## 4H-silicon carbide (P6_3mc, #186), point defect Pt_Si, 4H, Si(h) site, q = +2
PBEsol results
remark: from a small supercell, whose images affect the defect strongly
distance from Pt to C (the 3 nearest C): 1.99 Å
stretching force constant between Pt and C (the 3 nearest C): 10.2 eV/Å²
distance from Pt to C (the 4th nearest C): 2.01 Å
stretching force constant between Pt and C (the 4th nearest C): 9.6 eV/Å²

## cubic diamond (carbon), point defect Pt_C, defect charge -1, spin magnetic moment 3 μ_B
HSE06 results
remark: its small supercell probably lowers the symmetry; from a small supercell, whose images affect the defect strongly
distance from Pt to C (the 4 nearest C): 1.87 Å
stretching force constant between Pt and C (the 4 nearest C): 28.9 eV/Å²